At the r²SCAN with HSE06 band edges level, fluorine at the sulfur position in CuGaSeS (I212121) (growth conditions most conducive to defect formation) shows a formation energy with Fermi level in mid gap of 1.53 eV.

At the r²SCAN+rVV10 with HSE06 band edges level, a rubidium-on-cesium antisite in Cs2RbInP2 (Ibam) (growth conditions most conducive to defect formation) shows a formation energy with Fermi level in mid gap of 0.05 eV.

According to r²SCAN+rVV10 with HSE06 band edges, fluorine at the tellurium position in Ga4GeSb2Te (I-42m) (growth conditions most conducive to defect formation) has a formation energy with Fermi level in mid gap of 2.16 eV.

At the r²SCAN with HSE06 band edges level, calcium at the potassium position in potassium periodate (KIO4) (I41/a) (equilibrated with the crystal's decomposition phases) (remark: further charges may be stable) shows a formation energy with Fermi level in mid gap of 0.00 eV.

According to r²SCAN with HSE06 band edges, a vacant bismuth site in HoPdBi (F-43m) (growth conditions most conducive to defect formation) has a formation energy with Fermi level in mid gap of 3.14 eV.

According to r²SCAN with HSE06 band edges, aluminum at the zirconium position in Zr2ON2 (P1) (1a position (0.79, 0.32, 0.04), optimal growth conditions for forming this defect) has a formation energy with Fermi level in mid gap of 2.61 eV.

At the r²SCAN with HSE06 band edges level, iron at the hafnium position in Cu2HfSe3 (C2/m) (growth conditions most conducive to defect formation) (remark: further charges may be stable) shows a formation energy with Fermi level in mid gap of 0.60 eV.

According to r²SCAN with HSE06 band edges, fluorine at the oxygen position in rhombohedral lanthanum gallate (growth conditions most conducive to defect formation) has a formation energy with Fermi level in mid gap of 0.18 eV.